Computed values

Task: estimate the DFT-PBEsol result for Ga$_2$AlBSb$_4$ (I-42m).
Answer: electron band mass 0.24 m₀

Task: estimate the DFT-PBEsol result for NaMgSb (F-43m).
Answer: electron band mass 0.09 m₀

Task: estimate the TM result for Cs$_2$AgRhCl$_6$ (Fm-3m).
Answer: electron band mass 0.46 m₀

Task: estimate the DFT (r2SCAN) result for CaMgSe2 (P4/mmm).
Answer: electron band mass 0.29 m₀

Task: estimate the DFT (r2SCAN) result for LiIrSSe (R3m).
Answer: electron band mass 0.32 m₀

Q: What does GLLB-SC give for Ba2C3 (Pnnm)?
A: The electron band mass is 0.93 m₀.

Q: What does N12 give for Al$_4$BSb$_5$ (Imm2) (remark: doubtful)?
A: The electron band mass is 0.12 m₀.

Task: estimate the DFT-PBEsol result for MgBeZn$_2$S$_4$ (R3m).
Answer: electron band mass 0.22 m₀